With r²SCAN, we obtain for rutile hafnia (2.5 GPa) a lowest optical phonon frequency at Γ (imaginary shown as negative) of 96.97 cm-1.
With rVV10, we obtain for ReNCl4 [I4] a lowest optical phonon frequency at Γ (imaginary shown as negative) of 94.48 cm-1.